At the r²SCAN+rVV10 level, the vanadium selenide VSe<sub>4</sub> [C2/c] shows a conduction-band density-of-states effective mass of 0.87 m_e, a CB effective density of states at 300 K of 2.1e+19 per cm³, a ΔE to next CB (same spin) of 0.07 eV, an effective mass of holes of 2.9 m_e, a valence-band density-of-states effective mass of 3.1 m_e and an effective density of states for holes at T = 300 K of 1.4e+20 per cm³.
At the DFT-r2SCAN level, the zinc plutonium fluoride ZnPuF<sub>5</sub> [C2/c] shows a conduction-band density-of-states effective mass of 37 m_e, a CB effective density of states at 300 K of 5.6e+21 per cm³, a ΔE to next CB (same spin) of 0.32 eV, a valence-band density-of-states effective mass of 48 m_e, an effective density of states for holes at T = 300 K of 8.3e+21 per cm³ and a VB1–VB2 splitting in the spin channel of the VBM of 0.08 eV.
According to r²SCAN+rVV10, Ce<sub>2</sub>SiCl<sub>2</sub> [R-3m] has a conduction-band density-of-states effective mass of 1.5 m_e, a CB effective density of states at 300 K of 4.4e+19 per cm³, a ΔE to next CB (same spin) of 0.00 eV, an effective mass of holes of 41 m_e, a valence-band density-of-states effective mass of 31 m_e and an effective density of states for holes at T = 300 K of 4.3e+21 per cm³.
At the r²SCAN+rVV10 level, C<sub>5</sub>H<sub>14</sub>AsF<sub>3</sub>O<sub>2</sub>P<sub>2</sub> [P-1] shows a conduction-band density-of-states effective mass of 4.5 m_e, a CB effective density of states at 300 K of 2.4e+20 per cm³, an energy separation to the next conduction band of 0.03 eV, an effective mass of holes of 4.1 m_e, a valence-band density-of-states effective mass of 7.3 m_e and an effective density of states for holes at T = 300 K of 4.9e+20 per cm³.
According to r²SCAN+rVV10, C<sub>2</sub>H<sub>3</sub>K<sub>2</sub>O<sub>5</sub>P [P2<sub>1</sub>/c] has a conduction-band density-of-states effective mass of 14 m_e, a CB effective density of states at 300 K of 1.3e+21 per cm³, an energy separation to the next conduction band of 0.00 eV, an effective mass of holes of 46 m_e, a valence-band density-of-states effective mass of 18 m_e and an effective density of states for holes at T = 300 K of 1.8e+21 per cm³.
According to r²SCAN+U, the barium calcium nickel fluoride BaCaNiF<sub>6</sub> [P-31c] has a conduction-band density-of-states effective mass of 21 m_e, a CB effective density of states at 300 K of 2.3e+21 per cm³, a ΔE to next CB (same spin) of 0.00 eV, a ΔE from CBM to opposite-spin CBM of 0.35 eV, a valence-band density-of-states effective mass of 37 m_e and an effective density of states for holes at T = 300 K of 5.6e+21 per cm³.
According to DFT-r2SCAN, the cesium thallium ruthenium fluoride Cs<sub>2</sub>TlRuF<sub>6</sub> [Fm-3m] has a conduction-band density-of-states effective mass of 14 m_e, a CB effective density of states at 300 K of 1.3e+21 per cm³, a ΔE to next CB (same spin) of 1.29 eV, a ΔE from CBM to opposite-spin CBM of 1.25 eV, an effective mass of holes of 35 m_e and a valence-band density-of-states effective mass of 21 m_e.
At the r²SCAN+rVV10 level, the yttrium copper magnesium telluride YCuMgTe<sub>3</sub> [P2<sub>1</sub>/m] shows a conduction-band density-of-states effective mass of 0.52 m_e, a CB effective density of states at 300 K of 9.4e+18 per cm³, an energy separation to the next conduction band of 0.26 eV, an effective mass of holes of 0.38 m_e, a valence-band density-of-states effective mass of 0.73 m_e and an effective density of states for holes at T = 300 K of 1.6e+19 per cm³.
At the DFT-r2SCAN level, clinopyroxene zinc metasilicate shows a conduction-band density-of-states effective mass of 0.43 m_e, a CB effective density of states at 300 K of 7e+18 per cm³, an energy separation to the next conduction band of 2.71 eV, an effective mass of holes of 4.2 m_e, a valence-band density-of-states effective mass of 4.5 m_e and an effective density of states for holes at T = 300 K of 2.4e+20 per cm³.
At the DFT-r2SCAN level, the lithium lanthanum arsenide Li<sub>3</sub>LaAs<sub>2</sub> [P-3m1] shows a conduction-band density-of-states effective mass of 0.99 m_e, a CB effective density of states at 300 K of 2.5e+19 per cm³, an energy separation to the next conduction band of 1.42 eV, an effective mass of holes of 0.53 m_e, a valence-band density-of-states effective mass of 1.7 m_e and an effective density of states for holes at T = 300 K of 5.6e+19 per cm³.
According to DFT-r2SCAN, Rb<sub>2</sub>NbO<sub>2</sub>F<sub>3</sub> [Pnma] has a conduction-band density-of-states effective mass of 6.9 m_e, a CB effective density of states at 300 K of 4.5e+20 per cm³, an energy separation to the next conduction band of 0.00 eV, an effective mass of holes of 8.4 m_e, a valence-band density-of-states effective mass of 14 m_e and an effective density of states for holes at T = 300 K of 1.3e+21 per cm³.
According to DFT-r2SCAN, BaHg<sub>2</sub>O<sub>2</sub>Cl<sub>2</sub> [P4/mbm] has a conduction-band density-of-states effective mass of 0.41 m_e, a CB effective density of states at 300 K of 6.5e+18 per cm³, an energy separation to the next conduction band of 1.05 eV, an effective mass of holes of 1.2 m_e, a valence-band density-of-states effective mass of 2.1 m_e and an effective density of states for holes at T = 300 K of 7.6e+19 per cm³.
According to DFT-r2SCAN, the thallium iron titanium sulfide TlFeTiS<sub>3</sub> [P-1] has a conduction-band density-of-states effective mass of 2.8 m_e, a CB effective density of states at 300 K of 1.2e+20 per cm³, a ΔE to next CB (same spin) of 0.07 eV, an effective mass of holes of 6.3 m_e, a valence-band density-of-states effective mass of 5.6 m_e and an effective density of states for holes at T = 300 K of 3.3e+20 per cm³.
According to DFT-r2SCAN, the radium gadolinium protactinium oxide Ra<sub>2</sub>GdPaO<sub>6</sub> [Fm-3m] has a conduction-band density-of-states effective mass of 35 m_e, a CB effective density of states at 300 K of 5.3e+21 per cm³, a ΔE to next CB (same spin) of 0.48 eV, a ΔE from CBM to opposite-spin CBM of 0.00 eV, an effective mass of holes of 0.97 m_e and a valence-band density-of-states effective mass of 5.2 m_e.
At the r²SCAN+rVV10 level, Rb2US2Br2 [I4/mmm, #139] shows a conduction-band density-of-states effective mass of 6.0 m_e, a CB effective density of states at 300 K of 3.7e+20 per cm³, a ΔE to next CB (same spin) of 0.11 eV, an effective mass of holes of 6.3 m_e, a valence-band density-of-states effective mass of 5.6 m_e and an effective density of states for holes at T = 300 K of 3.3e+20 per cm³.
At the r²SCAN+rVV10 level, Bi<sub>2</sub>S<sub>3</sub> (bismuth trisulfide) [R-3m] shows a conduction-band density-of-states effective mass of 0.46 m_e, a CB effective density of states at 300 K of 7.8e+18 per cm³, an energy separation to the next conduction band of 1.10 eV, an effective mass of holes of 0.77 m_e, a valence-band density-of-states effective mass of 0.81 m_e and an effective density of states for holes at T = 300 K of 1.8e+19 per cm³.